Compound & Space group & Case & Theory & Remark & Result \\
\hline
Pb3Si5 & Pmm2 & P substituting for Si (site 2 of 5), 1 in 20 & PBE & - & density of electronic states g(E) within roughly 0.4 eV on either side of the Fermi level 0.336 states/eV per atom \\
GaInTe2 & - & neutral V_Te (next to 3 Ga) in a sheet, supercell size: 36 atoms & HSE06@PBE & doubtful & E_vac − E_CBM 4.60 eV \\
CuZnS2 & P3m1 & neutral Cu-on-Zn antisite, under +2% of biaxial strain in the (0001) plane, 36-atom cell & PBEsol & - & mean outward relaxation of the nearest neighbours around the defect -0.063 Å; maximum host-atom displacement Δr_max 0.079 Å \\
GeO5SrTi & P21/c & neutral V_Sr, supercell size: 32 atoms & r2SCAN & doubtful & total spin magnetic moment of the cell 0.000 μ_B \\